Simulation summary

- MoGeSi(010) slab (space group Fdd2, #43), 8.8 Å film: DFT (PBEsol) E_vac − EF 4.39 eV
- Ga2NAs(11-20) slab (space group P3m1, #156), 5.4 Å film: PW91 calculated bandgap energy 0.61 eV
- MnW (space group Cmm2, #35): DFT (r2SCAN) D(E) averaged from about 0.2 eV below to about 0.2 eV above EF 0.802 states/eV per atom, electron spin polarization in an energy window around EF 26.28 %, maximum site-projected spin moment 2.106 μB
- BN, atomically thin sheet: DFT (PBE) electron affinity (EA) 1.21 eV
- ZnTe (space group R3m, #160), under +2% of biaxial strain in the (111) plane: PBE0 calculated largest Eg near the Fermi energy 2.354 eV, calculated electronic gap between occupied and empty levels 2.354 eV; vs lab value: unstrained ZnTe (F-43m): band gap = 2.26 eV (298 K)
- Ga6Se5S, atomically thin sheet: DFT (r2SCAN) (remark: doubtful) ionisation energy 6.12 eV
- Al8As3PSb4 (space group I-4m2): DFT (PBE) electron effective mass m* 0.13 mₑ
- HfTi3CN3 (space group P4/mmm, #123), neutral V_Hf center, 32-atom cell, from the pure elements: DFT (r2SCAN) (remark: doubtful: it includes the strain energy of another functional's geometry) energy of formation 5.21 eV